DFT results

Formula, Symmetry, System, Theory, Remark, Surface energy per unit area [J/m^2]
As2LaNi, P4/nmm, "(100) facet, thickness t = 9.9 Å", HSE12, doubtful: it includes the strain energy of another functional's geometry, 0.9
LaCoBN, P4/nmm, "(100) surface, 16.6 Å film", MACE-MPA-0 (machine-learned potential), -, 1.7
zinc titanium nitride, Pna2_1, "(010) facet, thickness t = 9.7 Å", DFT-PBEsol, -, 1.7
Hg3S2Se, Cc, "(010) facet, thickness t = 6.3 Å", Stillinger-Weber (force field), -, 0.6